DFT results

Formula & System & Theory & Remark & Si–H(leaving group) Wiberg bond index & IAO charge on the central Si atom [e] & Intrinsic atomic orbital (IAO) charge of the departing hydrogen [e] & Forming-bond Si–O Wiberg index \\
\hline
the transition state in the aqueous cleavage of the Si-H bond of Si(OSiH3)(SiH3)2-H (a cluster model of silicon's native oxide) by acid hydrolysis with H3O⁺ & 3 further explicit waters, etchant at 1 mol/L, direct path with no adduct; at this point: Si-O forms, Si-H breaks and 3 H transfers & ωB97M-V/SMD//B3LYP-D4 & a structure keeps a stray imaginary mode & 0.37 & 0.84 & -0.24 & 0.37 \\